DFT results

With DFT (r2SCAN), we obtain for Ta_Ni at the Σ3 (112)[1-10] STGB in CsCl-type NiAl (one Ni atom replaced by solute per 0.80 nm² of GB, 2.4 Å from the boundary plane) (remark: not checked against measurements) an E_seg vs. substitutional solute in bulk NiAl (E_seg < 0: segregation favored) of -0.17 eV.